With LAK + Boltzmann transport with a constant mean free path, we obtain for CdY2Ge2 (No. 127) (r²SCAN geometry) (remark: not checked against measurements) a transverse orbital magnetoresistance Δρ/ρ (averaged over three axes, with field times mean free path at 100 T nm) of 2.2 %, a transverse orbital magnetoresistance Δρ/ρ (averaged over three axes, with field times mean free path at 1000 T nm) of 55 %, a longitudinal orbital magnetoresistance Δρ/ρ (averaged over three axes, with field times mean free path at 100 T nm) of 0.92 % and a longitudinal orbital magnetoresistance Δρ/ρ (averaged over three axes, with field times mean free path at 1000 T nm) of 17 %. Calculations on CsTe2O6 (No. 227) (r²SCAN geometry) with PBEsol + Boltzmann transport with a constant mean free path (remark: not checked against measurements) yield a transverse orbital magnetoresistance Δρ/ρ (averaged over three axes, with field times mean free path at 100 T nm) of 8.0 %, a transverse orbital magnetoresistance Δρ/ρ (averaged over three axes, with field times mean free path at 1000 T nm) of 280 %, a longitudinal orbital magnetoresistance Δρ/ρ (averaged over three axes, with field times mean free path at 100 T nm) of 1.1 % and a longitudinal orbital magnetoresistance Δρ/ρ (averaged over three axes, with field times mean free path at 1000 T nm) of 12 %. Calculations on anatase TiO2 ((101) film at +3% biaxial strain, space group C2/m) with r²SCAN+rVV10 (remark: not checked against measurements) yield a mean bond length of Ti of 1.958 Å, a shortest bond of Ti of 1.904 Å, an effective coordination number of Ti of 5.9, a largest displacement of Ti from its ideal site of 0.06 Å and a largest displacement of O from its ideal site of 0.05 Å. Calculations on the Hg + Tl system (two neutral atoms in free space) (most stable electronic state found) with scalar-relativistic r²SCAN yield an energy of the next electron configuration found above the lowest (0.45 Å apart) of 0.61 eV, an energy of the next electron configuration found above the lowest (0.6 Å apart) of 0.59 eV, an energy of the next electron configuration found above the lowest (1.3 Å apart) of 0.68 eV, an energy of the next electron configuration found above the lowest (1.5 Å apart) of 0.13 eV, an energy of the next electron configuration found above the lowest (1.6 Å apart) of 0.54 eV and an energy of the next electron configuration found above the lowest (2.4 Å apart) of 0.86 eV. Calculations on Co(CO)3 + SiH4 → CoH(SiH3)(CO)3 (gas phase, oxidative addition) with CCSD(T)//ωB97X-D3(BJ) (remark: the same calculation in ωB97M-V missed its lab check on transition metals' reaction enthalpies; the bond is only partly broken in the product) yield a reaction enthalpy at 298 K of -76.5 kJ/mol. With optB88-vdW//rev-vdW-DF2, we obtain for the reaction (CH3)3CN* → CH3C(CH2)(CH3)N* + H* on Si-terminated tetragonal MoSi2(112) (remark: not checked against measurements; the surface itself rearranges) a reaction energy (each species adsorbed separately) of -0.41 eV. Calculations on the elementary step SiF3I* → SiF3* + I* at the Co/Si-terminated (100) surface of CoSi with rev-vdW-DF2 (remark: not checked against measurements) yield a reaction energy (each species adsorbed separately) of -1.30 eV. With PBEsol with a finer k-mesh on r²SCAN+rVV10 geometries, we obtain for a shorted capacitor of tetragonal (P4mm) PbTiO3 (001) between Ir-ended IrAl(001) electrodes (16 cation planes thick, ending in TiO2 below and PbO above, CsCl-type IrAl strained to fit the film, abrupt single-domain model, at the top electrode) (remark: the same calculation in r2SCAN+rVV10 missed its lab check; the electrode is strained by up to 8.3%; carriers spilled into the film in r2SCAN+rVV10, so barriers and fields reflect a pinned band edge, not the interface; includes any change in the interface's bonding) a change in the electron barrier on polarization switching (pointing away from the electrode minus toward it) of -0.12 eV. With HISS, we obtain for defect complex of Al_Ga and F near the interface of amorphous Al2O3 on amorphous InGaZnO4 (6.3 Å from interface 1 on the amorphous InGaZnO4 side) (remark: one site in one model; the same calculation in HSE06 missed its lab check) a transition level above valence band of amorphous InGaZnO4 (0/-1) of 1.12 eV. Calculations on cubic Laves phase Cr2Ta (r²SCAN geometry) with PBEsol + Boltzmann transport with a constant relaxation time (remark: the same calculation in r2SCAN missed its lab check on Hall coefficients for a constant mean free path) yield an ordinary weak-field Hall coefficient at 295 K (negative if electron-like) of 2.51 ×10⁻¹⁰ m³/C. Calculations on an O atom (neighbours Ga at 1.88 Å (which has 4 O), Ga at 2.00 Å (3 O), Zn at 2.08 Å (4 O), Zn at 2.30 Å (4 O); 2.47 Å from the defect) at an O vacancy (charge 0; the missing O was bonded to 2 Ga and 2 Zn; nearest metals Ga at 1.5 Å, Zn at 1.8 Å, Zn at 1.9 Å, Ga at 2.4 Å and Zn at 3.5 Å) in a-InGaZnO4 obtained at a quenching rate of 3 K ps⁻¹ with r²SCAN (remark: such values missed their lab check; a learned potential made the glass; the sign means little, as η is near 1) yield a quadrupole coupling C_Q of ¹⁷O of 1.93 MHz and a field-gradient asymmetry η of 0.98. With r²SCAN, we obtain for a Zn atom (bonded to 4 O; 2.78 Å from the defect) at an O vacancy holding one H (charge -1; as H on metal; the missing O was bonded to 2 In and 2 Zn; nearest metals In at 1.6 Å, In at 1.9 Å, In at 2.5 Å, Zn at 2.5 Å and Zn at 2.8 Å) in a-In–Ga–Zn–O with cation ratio In:Ga:Zn = 5:1:6 (remark: not checked against measurements; a learned potential made the glass; it may ionize in a larger cell; metals trap two of the electrons, and in HSE06 such forms are almost never as stable as charge +1; includes a lasting rearrangement of the glass; without the cell's charged background, about 0.2 eV higher per unit of positive charge; with the core hole its sign may differ) an initial-state Zn 1s binding-energy shift (relative to its element's mean in the defect-free film) of 0.37 eV and an initial-state Zn 1s binding-energy shift (relative to the same atom without the defect) of 0.38 eV.